gas-phase reaction GeH3Et → GeH2 + C2H6
functional: r2SCAN-D4//PBE0-D3(BJ)
remark: not checked against measurements
reaction enthalpy at 298 K: 144.7 kJ/mol

interstitial H in amorphous In-Ga-Zn-O with an In:Ga:Zn atomic ratio of 4:2:3, charge state -1, H bonded to two Zn atoms (1.61 and 2.01 Å), closest O 2.33 Å away from H
functional: DFT-r2SCAN
remark: a learned potential made the glass; this method's wavenumbers just missed their lab check
harmonic ν_max of H: 1545 cm⁻¹
Bader atomic charge of H: -0.41 e

the gas-phase reaction SiBr(CH3)3 → SiBr(CH3)2 + CH3
functional: ωB97M(2)//PBE0-D3(BJ)
remark: not checked against measurements
reaction enthalpy at 298 K: 392.8 kJ/mol

amorphous Si3N4 with 4.3 NH2 and 4.3 NH per 100 Å² of surface, reaction Mo(CO)6 → MoC6O6(NH2)* (in which the surface's Si-N bond parts, with what it took from the surface in brackets), 1.16 nm² surface unit cell, gas-phase pressure of 10 Pa
functional: transition-state theory on HSE06-D3(BJ)//r2SCAN+rVV10
remark: r2SCAN+rVV10 missed its lab check on sticking probabilities; its edge-sharing tetrahedra may be unusually reactive; one patch of a glass that a learned potential made; the product can fall back, so it assumes a further step that takes 1 s; the slab has a lower form; with estimated vibrations
log10 of the site-normalized net reaction rate in s⁻¹ at 150 °C, with competing channels neglected: -11.6
log10 of the site-normalized net reaction rate in s⁻¹ at 250 °C, with competing channels neglected: -9.4
log10 of the site-normalized net reaction rate in s⁻¹ at 350 °C, with competing channels neglected: -8.2
log10 of the site-normalized net reaction rate in s⁻¹ at 450 °C, with competing channels neglected: -8.6

3-hexyne adsorbed on dried amorphous SiO2, with strained, exposed Si and 1.4 free OH per nm², coverage 0.69 per nm², intact
functional: r2SCAN+rVV10
remark: one small patch, and a learned potential made the glass; the surface is metastable, as it has a lower form; at best metastable, as a reacted form is lower in r2SCAN+rVV10
shortest C_ads–Si_surf bond distance: 2.41 angstrom
largest-magnitude change in C-C bond length on adsorption (signed): 0.012 angstrom

O-site N in amorphous In-Ga mixed oxide ([In]:[Ga] = 2:1), O site originally coordinated by four In atoms at 2.14, 2.16, 2.20 and 2.38 Å
functional: DFT-HSE06
remark: a learned potential made the glass; not checked against measurements, and a related check on crystals missed; a single hole may be bound too weakly; one site in one model
effective correlation energy U_eff: -0.69 eV

stack of two oppositely oriented HfSe2 monolayers in the AbC CbA arrangement, +2% in-plane biaxial strain, sites labeled bottom to top, uppercase for anions and lowercase for cations
functional: DFT (LDA)
remark: not checked against measurements
relative stacking energy (AbC AcB set to zero): 56.85 meV per unit cell
interlayer separation measured between the facing planes of atoms: 3.513 angstrom

lutetium-doped zinc blende GaN, 4.17 at.% on the cation sublattice, σ = 0, single SQS configuration, Ga46Lu2N48
functional: r2SCAN+rVV10
remark: not checked against measurements
relative energy (wurtzite phase = 0): 18.8 meV per formula unit

[Hf(OH)6]2- + C6H6O2 = [Hf(C6H4O2)(OH)4]2- + 2 H2O (aqueous), ligand, in any protonation state: catecholate
functional: DLPNO-CCSD(T)/CBS//B3LYP-D4 plus ωB97M-V/SMD solvation with no outer waters
remark: not checked against measurements, and ωB97M-V/SMD's mean absolute error on binding constants is 8.1 log units
decimal logarithm of the equilibrium constant K at 25 °C: 12.8

wurtzite Al0.75Sc0.25N with Si on 2.08% of the cation sites and C on 2.08% of the anion sites, zero external stress, random alloy modelled by one Al35Sc12SiCN47 SQS, no domain walls
functional: DFT-r2SCAN
remark: not checked against measurements
piezoelectric stress coefficient e33: 2.23 C/m²
piezoelectric stress coefficient e31: -0.71 C/m²
piezoelectric stress coefficient e15: -0.25 C/m²
e31,f piezoelectric coefficient of a substrate-clamped film: -1.85 C/m²

OH-terminated amorphous HfO2 (6.7 OH nm⁻²), C atom (bonded to H and 2 C) of intact adsorbed hexafluoroacetylacetone (enol), coverage 0.84 × 10¹⁴ cm⁻²
functional: r2SCAN+rVV10
remark: one small patch, and a learned potential made the glass; at best metastable, as a reacted form is lower; a bond of the surface opens
d(C–H): 1.08 angstrom
shortest C–C bond length: 1.34 angstrom
largest bond length d(C–C): 1.49 angstrom
height z (z = 0 at the top heavy atom of the adsorbate-free surface): 0.0 angstrom

yttrium and gallium co-doped monoclinic Hf0.5Zr0.5O2 (P21/c) on 3.12% and 3.12% of cation sites respectively, with 1.56% of O sites vacant for charge compensation, σ = 0, single SQS configuration, Hf15Zr15YGaO63
functional: DFT (LDA)
remark: not checked against measurements
one third of the trace of the optical dielectric tensor: 5.07

H-adsorbed Al(110) (θ = 4.4 H/nm², initially adsorbate-free surface), reaction H(g) → H(surface), 0.90 nm² slab cell
functional: rev-vdW-DF2//r2SCAN+rVV10
remark: r2SCAN+rVV10 missed its lab check; a rebuilt layer, which a real surface needn't reach
ΔEr averaged over coverage from 0 to this value: -2.40 eV

yttrium-doped wurtzite Al0.67Sc0.33N (16.7% of cation sites), (0001) film, in-plane biaxial strain -2%, a single quasi-random Al24Sc16Y8N48 configuration
functional: DFT (LDA)
remark: the same calculation in r2SCAN+rVV10 missed its lab check
electronic dielectric constant in the basal plane: 5.87
high-frequency dielectric constant parallel to the c axis: 6.07

adsorbed HCO on Si-terminated NiSi2(111)
functional: rev-vdW-DF2
smallest bond length between C of the adsorbate and Si of the surface: 1.92 angstrom
smallest bond length between C of the adsorbate and Ni of the surface: 2.05 angstrom
smallest bond length between O of the adsorbate and Si of the surface: 1.73 angstrom
intramolecular C–H bond length of the adsorbed species: 1.10 angstrom
intramolecular C–O bond length of the adsorbed species: 1.41 angstrom

fcc Cu(111) / 4 atomic planes of CsCl-type RuAl(110) / fcc Cu(111) junction, aligned leads, parallel close-packed directions, layers given bottom to top with 18, 8 and 18 surface cells, strained no more than 1.6%
functional: DFT-r2SCAN
remark: an idealized interface
Q_Bader/A of the lower Cu: -1.6 e/nm²
areal Bader charge density of the RuAl: 3.3 e/nm²
top Cu net Bader charge per unit interface area: -1.6 e/nm²

4H-SiC [P63mc], Ti on Si's site, 4H polytype, charge -1, spin 1/2, on the quasi-cubic site of Si, about C1 symmetry, nucleus: Ti with 4 C at 2.02 to 2.12 Å, part of the defect and with the most spin
functional: r2SCAN on HSE06 geometries
remark: not checked against measurements; not fully relaxed; sensitive to the k-mesh
e²qQ/h of ⁴⁷Ti: 23.4 MHz

rutile tin dioxide, antimony at the tin position (SbSn), defects of charge +1, no scattering by free electrons or holes, mean over crystal directions
functional: PBEsol (partly with r2SCAN force constants) + T-matrix and Boltzmann transport
remark: the same calculation in r2SCAN missed its lab check on dopants that give free carriers; the defect's scattering is probably a little low
κph (T = 300 K, n_def = 1 × 10¹⁷ cm⁻³): 38.4 W m⁻¹ K⁻¹
phonon heat conductivity for 1 × 10¹⁸ defects per cubic centimetre at 300 K: 38.4 W m⁻¹ K⁻¹
κph (T = 300 K, n_def = 1 × 10¹⁹ cm⁻³): 38.2 W m⁻¹ K⁻¹
phonon thermal conductivity at 300 K and a defect density of 1 × 10²⁰ cm⁻³: 36.8 W m⁻¹ K⁻¹
kL (300 K, defect conc. 1e21 cm⁻³): 29.0 W m⁻¹ K⁻¹

loss of F⁻ from gaseous PH2F⁻ to give PH2
functional: ωB97M-V//ωB97X-D3(BJ)
remark: not checked against measurements; the ion is at best metastable
D(0 K): 0.99 eV

pristine α-Al2O3(0001), C atom (bonded to 3 H and Si; one of 3 alike) of intact adsorbed SiMe3(NMe2), coverage 0.73 × 10¹⁴ cm⁻²
functional: r2SCAN ΔSCF on r2SCAN+rVV10 geometries
remark: its lab check passed, but had no case like this
C 1s BE (vs. E_vac of the adsorbate-free surface, one-point calibration to experiment): 289.42 eV

AlN(10-10), with one F on each top Al and one H on each top N, etch step *Al + *NH + HCl(g) + H2O(g) → *Al-Cl + *NH-H + H2O(g) (HCl splitting its H-Cl bond over Al and NH, with H2O as the proton's relay), 0.93 nm² cell
functional: r2SCAN+rVV10
length of the newly formed Al–Cl bond in the product: 2.21 angstrom
length of the newly formed N–H bond in the product: 1.03 angstrom

BHCl2 adsorbed on the Rh(211) surface
functional: detailed balance with unit sticking on r2SCAN+rVV10//rev-vdW-DF2
remark: the same calculation in rev-vdW-DF2 missed its lab check on binding energies; some starts fell apart, so it may be short-lived; the slab's lower magnetic state isn't used
log10 k_des(200 °C) in s⁻¹: -8.7
log10 k_des(300 °C) in s⁻¹: -4.2
log10 k_des(400 °C) in s⁻¹: -1.2

F-loss channel forming MoF2Cl⁻ in DEA to gaseous MoF3Cl
functional: PBE0-D3(BJ)//ωB97X-D3(BJ)
remark: not checked against measurements
thermodynamic threshold (T = 0 K): 2.85 eV

MoSi2 (molybdenum disilicide) [No. 139], interstitial silicon (Si_i)
functional: PBEsol + dilute-defect thermodynamics
remark: not checked against measurements; may not be converged with the cell's size
effective defect formation energy in the stoichiometric compound at low temperature: 5.29 eV

nitrided SiO2 on Si(110), Si atom (bonded to 1 N at 1.77 Å and 3 Si at 2.34 to 2.45 Å; 0.7 Å into the Si from the interface) in a stack
functional: HSE06 ΔSCF
remark: atoms' shifts narrowly missed their lab check; one small model of the interface; the frozen core made Si's shifts 12% too large in test molecules
ΔEB(Si 2p) referenced to the average line position inside the silicon: 0.86 eV

aqueous Si–N hydrolysis of the Si(NH2)2F-NHSiH3 cluster model of SiN_x with water as the attacking species, neat H₂O, associative path, 4 added explicit H₂O
functional: LC-ωPBE-D3(BJ)/SMD//B3LYP-D4
remark: this method missed its lab check
G_rel of the 4th intermediate (adduct, 25 °C, separated reactants as reference): 26.1 kJ/mol
G(fifth intermediate, adduct) − G(separated reactants) at 25 °C: 10.9 kJ/mol
G(TS6, Si-N breaking) − G(separated reactants) at 25 °C: 25.2 kJ/mol
G(product complex) − G(separated reactants) at 25 °C: -66.3 kJ/mol

a-InGaZnO (In:Ga:Zn = 3:1:2), In atom (bonded to 5 O; to 6 O without the defect; 2.47 Å from the defect) at an O vacancy holding one H (charge -1; as H on metal; the missing O was bonded to 3 In and 1 Zn; nearest metals Zn at 1.7 Å, In at 2.1 Å, In at 2.4 Å, In at 2.5 Å and In at 3.5 Å)
functional: DFT-r2SCAN
remark: such values missed their lab check, which had only other elements; a learned potential made the glass; it may ionize in a larger cell; metals trap two of the electrons, and in HSE06 such forms are almost never as stable as charge +1
QCC C_Q for In-115: -91 MHz
asymmetry parameter η of the electric field gradient tensor: 0.64

amorphous In-Ga-Zn oxide (In:Ga:Zn = 5:1:3), O atom (bonded to 3 In and 1 Zn; 2.80 Å from the defect) at an O vacancy (charge 0; the missing O was bonded to 3 In and 1 Zn; nearest metals In at 1.7 Å, In at 1.9 Å, Zn at 2.2 Å, In at 2.7 Å and In at 3.5 Å)
functional: DFT-r2SCAN
remark: not checked against measurements; a learned potential made the glass; with the core hole its sign may differ
initial-state O 1s core-level shift (CLS) from the mean O binding energy in the defect-free film: 0.13 eV
change in the atom's initial-state O 1s binding energy on introducing the defect: 0.06 eV

orthorhombic (Pca2_1) Hf0.5Zr0.5O2(001) ferroelectric capacitor with Ag(111) electrodes at zero bias, ordered alloy, 8 cation layers thick, Ag (fcc) strained to the film's in-plane lattice, single-domain state, abrupt interfaces, polarization zero at cubic fluorite, layer 1 on the negative bound-charge side
functional: r2SCAN+rVV10
remark: not checked against measurements
mean QTAIM charge of the cations in cation plane 7: 2.67 e
mean QTAIM charge of the cations in cation plane 8: 2.49 e

isolated system of one neutral boron atom and one neutral cadmium atom, lowest electronic state found, unrestricted calculation
functional: scalar-relativistic r2SCAN
number of spin-up minus spin-down electrons with the atoms 0.125 Å apart: 1
number of spin-up minus spin-down electrons with the atoms 0.15 Å apart: 1
number of spin-up minus spin-down electrons with the atoms 0.2 Å apart: 3
number of spin-up minus spin-down electrons with the atoms 0.25 Å apart: 3
number of spin-up minus spin-down electrons with the atoms 0.3 Å apart: 3
number of spin-up minus spin-down electrons with the atoms 0.35 Å apart: 3

Si(001)-2×1 with adsorbed H on all spectator sites, band of the antisymmetric Si-H stretch of SiH3 bonded to Si (2 modes per cell) at the reacting site after the step Si2H6(g) → Si2H5* + H* (at the two atoms of one dimer (bare Si and bare Ge)), 2.4 nm² per periodic cell
functional: r2SCAN+rVV10
remark: the product may have lower forms
harmonic wavenumber of the lowest mode in the band: 2210 cm⁻¹
maximum harmonic wavenumber among the band's modes: 2220 cm⁻¹
harmonic vibrational frequency for an electric field normal to the surface: 2212 cm⁻¹
ω_harm (E ∥ surface): 2219 cm⁻¹

Pd (palladium) [No. 225], Cd solute atom at the (111) surface, Cd adatom at an hcp hollow site on the terrace, unreconstructed vicinal (557) surface, A-type steps, terrace width 13.4 Å, one Cd per 8.2 Å of step length
functional: DFT-PBEsol
remark: converged only to about 0.04 eV
work-function shift Δφ with respect to the clean surface: -0.52 eV